First-principles data

PET-MAD-S 1.6+D3(BJ) (machine-learned potential) gives a Cd substitutional on Cu (Cd_{Cu}) (site 2 of 2) in kesterite-type Cu2ZnSnS4 (1 out of 8) a substitution energy E_sub of -0.06 eV.

SevenNet-0+D3(BJ) (machine-learned potential) predicts that a Zr substitutional on Hf (Zr_{Hf}) (site 2 of 2) in Hf2GeSiO8 (space group C2) (1 out of 4) has a substitution energy E_sub of 0.68 eV.

r2SCAN predicts that an Al substitutional on Hg (Al_{Hg}) in CdHgTe2 (space group R3m) (1 out of 7) (remark: doubtful: it includes the strain energy of another functional's geometry) has a substitution energy E_sub of -0.23 eV.

r²SCAN+rVV10 gives a Bi substitutional on Hf (Bi_{Hf}) in HfZrS4 (space group P2/m) (1 out of 4) (remark: doubtful: it includes the strain energy of another functional's geometry) a substitution energy E_sub of 5.56 eV.

rev-vdW-DF2 gives a Fe substitutional on Nb (Fe_{Nb}) in NbSSe (space group P-3m1) (1 out of 8) (remark: doubtful) a substitution energy E_sub of 1.74 eV.

vdW-DF-C09 gives a Pb substitutional on In (Pb_{In}) (site 1 of 2) in In2Al2AsSb3 (space group R3m) (1 out of 8) (remark: doubtful: it includes the strain energy of another functional's geometry) a substitution energy E_sub of 1.06 eV.

PBEsol predicts that As substituting for Si in LaRuSi (space group P4/nmm) (1 in 8) (remark: doubtful: it includes the strain energy of another functional's geometry) has a substitution energy E_sub of -0.19 eV.

PBE+D4 gives a Sb substitutional on Te (Sb_{Te}) in In2CTe (space group R3m) (1 out of 7) (remark: doubtful: it includes the strain energy of another functional's geometry) a substitution energy E_sub of 0.93 eV.

PET-OMat-S (machine-learned potential) predicts that Li substituting for Zn in ZnSiPAs (space group R3m) (1 in 7) (remark: doubtful: it includes the strain energy of another functional's geometry) has a substitution energy E_sub of -0.19 eV.

PET-OMat-S (machine-learned potential) gives a Ni substitutional on Au (Ni_{Au}) in Cr3Si-type V3Au (1 out of 8) a substitution energy E_sub of -0.33 eV.

PET-OMat-S+D3(BJ) (machine-learned potential) predicts that a vanadium substitutional on Mo in MoWS4 (space group P-6m2) (1 out of 4) has a substitution energy E_sub of -0.07 eV.

LAK predicts that Sb substituting for Ge in Ge2SiC (space group P-4m2) (1 in 16) (remark: doubtful: it includes the strain energy of another functional's geometry) has a substitution energy E_sub of 1.28 eV.

PBEsol+D3(BJ) gives a Te substitutional on S (Te_{S}) (site 4 of 7) in Sn4S7Se (space group P1) (1 out of 14) (remark: doubtful: it includes the strain energy of another functional's geometry) a substitution energy E_sub of 1.04 eV.

PBEsol gives Ta substituting for Hf in HfZrO4 (space group I-4m2) (1 in 5) (remark: doubtful) a substitution energy E_sub of 3.21 eV.

LDA predicts that an I substitutional on Se (I_{Se}) (2-fold site) in LiPSe2 (space group Cc) (+2.4% biaxial strain in the (100) plane (indexed on the ordered cell), 1 in 16) (remark: doubtful: it includes the strain energy of another functional's geometry) has a substitution energy E_sub of -0.35 eV.

PBE+D3(BJ) predicts that an I substitutional on Br (I_{Br}) in LiH2OBr (space group Cmcm) (1 out of 8) (remark: doubtful: it includes the strain energy of another functional's geometry) has a substitution energy E_sub of 0.63 eV.

PBEsol predicts that an I substitutional on S (I_{S}) in Y4P2S3 (space group P-6m2) (1 out of 9) (remark: doubtful: it includes the strain energy of another functional's geometry) has a substitution energy E_sub of 2.11 eV.

PBE+D3 predicts that a Ga substitutional on Sn (Ga_{Sn}) in Cu2ZnSnSe4 (space group I-42m) (1 out of 4) (remark: doubtful: it includes the strain energy of another functional's geometry) has a substitution energy E_sub of -0.59 eV.

PBE predicts that a Ga substitutional (Ga_{Li}) in hexagonal close-packed Li (1 out of 36) has a substitution energy E_sub of -0.84 eV.

PBE gives a P substitutional on Ge (P_{Ge}) in SnGe (space group P-3m1) (1 out of 18) (remark: doubtful: it includes the strain energy of another functional's geometry) a substitution energy E_sub of 0.45 eV.

PET-OMAD-S (machine-learned potential) predicts that Sb substituting for Si in MnP-type PdSi (space group Pnma) (1 in 16) has a substitution energy E_sub of 0.98 eV.

PBE predicts that an In substitutional on Ga (In_{Ga}) in GaAlBAs3 (space group P3m1) (1 out of 9) has a substitution energy E_sub of 0.77 eV.

PBE gives a Ta substitutional on W (Ta_{W}) in wolframite-type ZnWO4 (1 out of 4) (remark: doubtful) a substitution energy E_sub of -0.19 eV.

PET-OMAD-S (machine-learned potential) predicts that Se substituting for P (8-fold site) in WP2 (space group C2/m) (1 in 24) has a substitution energy E_sub of 1.09 eV.

LDA predicts that a Si substitutional on P (Si_{P}) in Ga3NPAs (space group P3m1) (1 out of 4) has a substitution energy E_sub of 1.57 eV.

PBEsol predicts that a P substitutional on Se (P_{Se}) in Pb3SSe2 (space group I4/mmm) (1 out of 10) has a substitution energy E_sub of 1.73 eV.

PBE+D3 predicts that a Cd substitutional on Ga (Cd_{Ga}) in In3GaN4 (space group Pm) (1 out of 4) (remark: doubtful: it includes the strain energy of another functional's geometry) has a substitution energy E_sub of 2.78 eV.

PBEsol gives a Sb substitutional on Mo (Sb_{Mo}) in MoSiC2 (space group P-4m2) (1 out of 8) a substitution energy E_sub of 0.82 eV.

PBE gives a Pb substitutional on Li (Pb_{Li}) in ferroelectric LiNbO3 (space group R3c) (1 out of 8) a substitution energy E_sub of 4.37 eV.

LDA gives As substituting for S (site 1 of 3) in ZnS (space group R3m) (1 in 12) a substitution energy E_sub of 2.65 eV.

LDA gives a S substitutional on O (S_{O}) (site 2 of 3) in beta-Li3PO4 (space group Pmn21) (1 out of 16) (remark: doubtful: it includes the strain energy of another functional's geometry) a substitution energy E_sub of 4.04 eV.

PET-OMat-S (machine-learned potential) predicts that a Hf substitutional on Sb (Hf_{Sb}) (site 1 of 2) in a sheet of Bi2Sb2S3Te3 (1 out of 4) has a substitution energy E_sub of -2.68 eV.